Computed values

amorphous Ga-Zn-O with Ga:Zn = 1:5, Zn atom (bonded to 4 O at 1.92 to 2.00 Å), defect-free, quenched sample 2 / LAK on r²SCAN geometries (remark: such values missed their lab check; a learned potential made the glass) / C_Q (e²qQ/h) of ⁶⁷Zn 7.8 MHz
conversion of the ring species cyclo[C(CHC)CHCHCHCHCH]* to cyclo[C(CHC)CHCCHCHCH]* with release of H* onto Ru(10-11) / harmonic transition-state theory on rev-vdW-DF2 (remark: this method missed its lab check on barriers) / 200 °C forward rate constant, log10(k/s⁻¹) 6.1 / 300 °C forward rate constant, log10(k/s⁻¹) 7.4 / 400 °C forward rate constant, log10(k/s⁻¹) 8.2 / log10 of the reverse rate constant in s⁻¹ at 300 °C, per site at unit coverages 7.9
bond-breaking step that turns adsorbed CH$_{3}$CH(CH$_{3}$)NCHCHNH into adsorbed CH$_{3}$CH(CH$_{3}$)NCHCHN plus hydrogen adatom on Ni/Si-terminated NiSi(111) / optB88-vdW//rev-vdW-DF2 (remark: the same calculation in rev-vdW-DF2 missed its lab check; the surface itself rearranges) / activation energy from the adsorbed reactant 1.24 eV
amorphous InGaZnO$_{4}$ cooled from the melt at 3 K/ps, O atom (bonded to 1 In, 1 Ga and 1 Zn; 3.55 Å from the defect) at an O vacancy (charge +2; the missing O was bonded to 2 Ga and 1 Zn; nearest metals Ga at 1.9 Å, Zn at 1.9 Å, Ga at 2.0 Å, Zn at 3.2 Å and Zn at 3.3 Å) / DFT (r2SCAN) (remark: such values missed their lab check; a learned potential made the glass) / oxygen-17 quadrupolar coupling C_Q 4.87 MHz / quadrupole asymmetry parameter η 0.56
the reaction Rh(cod)(Cp)* → Rh(cyclo[CH2CH2CHCHCH2CHCHCH])(Cp)* + H* on Rh(111) precovered with 5.7 NH per nm², 1.57 nm² cell, cod: 1,5-cyclooctadiene / harmonic transition-state theory on RPBE//rev-vdW-DF2 (remark: may be too fast, as any rise to the separated fragments isn't counted) / log10 of the unblocked reaction probability per gas-surface encounter at 300 °C (no blocking by the layer) -23.0
aqueous conversion of [WO2(C2H4NO2)(C2H5NO2)(OH)] (distorted octahedral, singlet, ligand bound by 1 amine N and 2 carboxyl O, protonated at amine N) to [WO2(C2H4NO2)(C2H5NO2)(OH)(H2O)] (octahedral, singlet, ligand bound by 2 carboxyl O, protonated at amine N), balanced by liquid water; ligand, in any protonation state: glycinate / PBE0-D3(BJ)/SMD//B3LYP-D4 with no outer waters (remark: not checked against measurements) / ΔG° at 25 °C 31.8 kJ mol⁻¹
amorphous Al$_{2}$O$_{3}$ surface with an OH density of 7.2 nm⁻², Mo(CO)6 adsorbed on a full inhibitor layer of 1-octanethiol (bound by OctSH + OH* → C8H17S* + H2O; 4.5 per nm²), 1.11 nm² cell, gas at 10 Pa / transition-state theory on optB88-vdW//r²SCAN+rVV10 (remark: not checked against measurements; one patch of a glass that a learned potential made; the slab has a lower form; with estimated vibrations) / log10(θ) at adsorption-desorption equilibrium for the intact molecule, 250 °C, reactions ignored -7.4
w-Al$_{0.75}$Sc$_{0.25}$N:Ga with Ga at 16.7% of cation sites, (0001) film at +1% biaxial strain, one quasi-random Al28Sc12Ga8N48 cell / DFT-PBEsol (remark: not checked against measurements) / c-axis longitudinal acoustic velocity with piezoelectric stiffening 8.34 km/s